Calculated properties

At the RPBE level, Ru substituting for Co at the coincidence interface of Si-terminated CoSi2(111) with N-terminated WC-type TaN(0001) (one solute atom per 0.86 nm², matched at 7:12 surface cells, rotated by 10.9°, TaN strained by -2.2% and -2.2%) (remark: not checked against measurements; an idealized interface, with no sites tried inside the TaN; a lower structure may exist; the clean interface may be only metastable) shows a min E_seg vs. substitutional solute in bulk CoSi2 (E_seg < 0: segregation favored) of -1.02 eV.

At the DFT-r2SCAN level, P substituting for Si at the coincidence CoSi2–w-AlN interface (Si-terminated CoSi2(111), N-terminated AlN(000-1)) (Si replaced by a solute atom 2.5 Å from the interface, coverage one solute per 1.10 nm², 9 and 13 surface cells matched, relative rotation 13.9°, AlN strained 0.7% and 0.7%) (remark: not checked against measurements; an idealized interface, with no sites tried inside the AlN) shows an energy of the segregated solute minus that of the solute on a substitutional site in bulk CoSi2 of -0.04 eV.

At the DFT-PBEsol level, S substituting for Co at the coincidence interface of Si-terminated CoSi2(111) with Ru(0001) (one impurity atom per 0.86 nm², near-coincidence match of 7:13 surface cells, in-plane rotation 5.2°, misfit accommodated by straining the ruthenium 2% and 2%) (remark: not checked against measurements; an idealized interface, with no sites tried inside the Ru) shows a min E_seg vs. substitutional solute in bulk CoSi2 (E_seg < 0: segregation favored) of -0.25 eV.

According to DFT-r2SCAN, Ru substituting for Si at the Σ9 (221)[1-10] symmetric tilt grain boundary in fluorite CoSi2 (Si substitutional site, 2.8 Å off the boundary plane, 1 solute/1.27 nm²) (remark: not checked against measurements) has an energy of the segregated solute minus that of the solute on a substitutional site in bulk CoSi2 of 0.15 eV.

According to r2SCAN+rVV10, Mo substituting for Si at the coincidence interface of Si-terminated CoSi2(111) with two sheets of graphene (one solute atom per 1.10 nm², matched at 3:7 surface cells, rotated by 10.9°, graphene strained by 0.1% and 0.1%) (remark: not checked against measurements; an idealized interface, with no sites tried inside the graphene) has a min E_seg vs. substitutional solute in bulk CoSi2 (E_seg < 0: segregation favored) of -0.25 eV.

According to RPBE, S substituting for Co at the coincidence interface of Si-terminated CoSi2(111) with Ti(0001) (one solute atom per 0.86 nm², matched at 7:12 surface cells, rotated by 10.9°, Ti strained by -2.2% and -2.2%) (remark: not checked against measurements; an idealized interface, with no sites tried inside the Ti; the partner has distorted; a lower, rearranged form isn't counted; may depend strongly on the coverage; the interface was relaxed in a higher electronic state) has a min E_seg vs. substitutional solute in bulk CoSi2 (E_seg < 0: segregation favored) of -0.15 eV.